Compound, Case, Functional, Remark, Enthalpy of mixing from the two-dimensional end members ZrSnS2Se2 and ZrSnS2Te2 of the same structure type [meV/atom]
ZrSnS2TeSe, 2D form, PW91, doubtful: it includes the strain energy of another functional's geometry, -0.059